Simulation summary

A random distribution of interstitial oxygen in Al1 Ni1 in Pm-3m (11.8 per 100 lattice sites) was studied in GGA-PBEsol, where its typical distance from O to the nearest O equals 2.61 Å, its typical distance from O to the nearest Al equals 1.80 Å, its typical distance from O to the nearest Ni equals 1.97 Å, its typical distance from Al to the nearest Al equals 2.79 Å, its typical distance from Al to the nearest Ni equals 2.38 Å and its typical distance from Ni to the nearest Ni equals 2.66 Å.
a short-circuited metal-insulator-metal stack (metal: Al(111), insulator: wurtzite Al0.67Sc0.33N(0001)) (6 cation planes thick, ordered alloy with zigzag chains of the rarer cation, fcc Al strained to fit the film, abrupt single-domain model) was studied in RPBE on r²SCAN+rVV10 geometries (remark: the same calculation in r2SCAN+rVV10 missed its lab check; the film is so thin that its interfaces distort its middle; an electrode reconstructed; includes any change in the interface's bonding), where its change in the electron barrier on polarization switching (pointing away from the electrode minus toward it) equals -0.18 eV.